At the r2SCAN level, Ba4TaN4 (space group C2/c) shows a crystallographic density Dx of 6.41 g/cc and a cohesive energy per atom of 4.96 eV/atom.
According to r2SCAN, CaReO4 (space group I41/a, #88) has a crystallographic density Dx of 6.14 g/cc and a cohesive energy per atom of 5.86 eV/atom.
According to r²SCAN+rVV10, Pb11GdSbTe17 (space group P1, #1) has a crystallographic density Dx of 7.83 g/cc, a ΔE vs. competing phases of 104 meV/atom and a cohesive energy per atom of 3.18 eV/atom.
According to r2SCAN, YHfSb (space group I4/mmm, #139) has a crystallographic density Dx of 8.62 g/cc, a ΔE vs. competing phases of 100 meV/atom, a cohesive energy per atom of 5.18 eV/atom and a density of states at the Fermi energy of 0.86 per eV per atom.
At the r²SCAN+rVV10 level, Na2Mo6Se3S3 (space group P31m, #157) shows a crystallographic density Dx of 5.48 g/cc, a ΔE vs. competing phases of 32 meV/atom, a cohesive energy per atom of 4.74 eV/atom and a density of states at the Fermi energy of 0.01 per eV per atom.
According to r²SCAN+rVV10, KZr2Se4 (space group Cmcm, #63) has a crystallographic density Dx of 5.14 g/cc, a ΔE vs. competing phases of 78 meV/atom, a cohesive energy per atom of 4.94 eV/atom and a density of states at the Fermi energy of 0.33 per eV per atom.
According to r2SCAN, NiPt (space group Pmma, #51) has a crystallographic density Dx of 16.00 g/cc, a ΔE vs. competing phases of 38 meV/atom, a cohesive energy per atom of 5.24 eV/atom and a density of states at the Fermi energy of 0.85 per eV per atom.
According to r2SCAN, NaPdVO4 (space group P4122, #91) has a crystallographic density Dx of 4.33 g/cc, a ΔE vs. competing phases of 104 meV/atom and a cohesive energy per atom of 4.88 eV/atom.
According to r2SCAN, MgNi2Pt9Zn4 (space group Pmmm, #47) has a crystallographic density Dx of 15.78 g/cc, a ΔE vs. competing phases of 29 meV/atom, a cohesive energy per atom of 4.73 eV/atom and a density of states at the Fermi energy of 0.50 per eV per atom.
At the r²SCAN+rVV10 level, Th3Sc3Zr4Pt7Au3Pb7Sn3 (space group R3m, #160) shows a crystallographic density Dx of 11.62 g/cc, a ΔE vs. competing phases of 36 meV/atom and a cohesive energy per atom of 5.63 eV/atom.
According to r2SCAN, W5TcAs12 (space group P-1, #2) has a crystallographic density Dx of 10.43 g/cc, a ΔE vs. competing phases of 37 meV/atom, a cohesive energy per atom of 4.56 eV/atom and a density of states at the Fermi energy of 0.34 per eV per atom.
According to r2SCAN, Zr4TlC2 (space group P63/mmc) has a crystallographic density Dx of 7.81 g/cc, a ΔE vs. competing phases of 11 meV/atom, a cohesive energy per atom of 6.46 eV/atom and a density of states at the Fermi energy of 0.28 per eV per atom.